Calculated properties

- a-InGaZnO<sub>4</sub> with 6.9 surface OH sites per nm², band of the antisymmetric W-F stretch of F bonded to W (mixed with the W-O stretch of OH bonded to Ga and W; the lower in wavenumber of 2 such; one mode per cell) at the reacting site after the step O-WF5* + H2O → O-WF4(OH)* + HF (earlier: WF6 binds at O-H and loses F as HF), supercell cross-section 1.2 nm²: rev-vdW-DF2 (remark: such values missed their lab check in r2SCAN+rVV10; one small patch, and a learned potential made the glass; the product may have lower forms) vibrational frequency in the harmonic approximation 457 cm^-1
- hydroxylated monoclinic HfO<sub>2</sub>(001) (bridging OH density 7.6 nm⁻²), band of the Hf-O stretch of OH bonded to three Hf (the lower in wavenumber of 2 such; one mode per cell) at the reacting site before the step O-H* + O-HfCl3* → (O)2HfCl2* + HCl (earlier: HfCl4 binds at O-H and loses Cl as HCl; one surface proton had also moved), supercell cross-section 1.1 nm²: rev-vdW-DF2 (remark: such values missed their lab check in r2SCAN+rVV10; less sure, as it couples to atoms that were held) vibrational frequency in the harmonic approximation 401 cm^-1
- bixbyite In<sub>2</sub>O<sub>3</sub>, nitrogen-on-oxygen substitution (N<sub>O</sub>), charge +3, C1 symmetry, local vibrational mode: the only one, mainly a stretch of O-N: PBEsol at r²SCAN's lattice (remark: its lab check passed, but had no case like this) vibrational frequency in the harmonic approximation 1342 cm^-1
- hydroxylated (101) face of α-cristobalite SiO<sub>2</sub> with 4.9 OH nm⁻² present as single silanols, gain peak (mostly the bend of OH bonded to Hf and Si) in the infrared difference spectrum (after less before, reacting groups only, field normal to the surface, 20 cm-1 line width) of the step O-H* + HfCl4 → O-HfCl3* + HCl, supercell cross-section 1.6 nm²: r²SCAN+rVV10 (remark: such values missed their lab check in r2SCAN+rVV10; the product may have lower forms) vibrational frequency in the harmonic approximation 1136 cm^-1